Simulation summary

crystal & space group & theory & result \\
\hline
tetragonal Zr2Pd2Cu2InAl & P-4m2, tetragonal & r²SCAN & worst-axis resistivity scaling figure of merit ρ_0 × λ 20.1 ×10⁻¹⁶ Ω m² \\
cubic Sc4Rh7Si6 & Im-3m, cubic & r²SCAN & shear modulus 100 GPa; elastic modulus (E) 252 GPa; transverse contraction ratio 0.26; density ρ 6.93 g/cm3; K 173 GPa; A_U 0.03 \\
tetragonal ScMgCu4Al2 & P4/mmm, tetragonal & r²SCAN & bulk modulus K 111 GPa \\
monoclinic CsTlFeBr4 & P21/m, monoclinic & r2SCAN+U+rVV10 & E_f -1.23 eV per atom \\
orthorhombic Ba2AgZn5 & Cmcm, orthorhombic & r²SCAN & hyperbolic spectral bandwidth Δ(ħω) 0.00 eV; mean ε2 over 800–2500 nm (interband only, no Drude term) 53 \\
trigonal BiCdInCl6 & P-31c, trigonal & r2SCAN+rVV10 & mean Bader charge on bismuth atoms 1.75 e; mean Bader charge on cadmium atoms 1.23 e; mean Bader charge on indium atoms 0.85 e; mean Bader charge on chlorine atoms -0.64 e \\
Ti4SnC2As & P-6m2 & r²SCAN & ħω_p 3.09 eV; v_F,rms 4.19 ×10⁵ m/s; product of resistivity and mean free path 22.3 ×10⁻¹⁶ Ω m²; ω_p,min 1.50 eV; highest plasma frequency ω_p in any direction 3.63 eV; resistivity–mean free path product along the best axis 16.2 ×10⁻¹⁶ Ω m² \\
Mg2Hf4CN & P-3m1 & r²SCAN & ħω_p 3.85 eV; v_F,rms 4.79 ×10⁵ m/s; product of resistivity and mean free path 16.8 ×10⁻¹⁶ Ω m²; ω_p,min 2.02 eV; highest plasma frequency ω_p in any direction 4.49 eV; resistivity–mean free path product along the best axis 12.6 ×10⁻¹⁶ Ω m² \\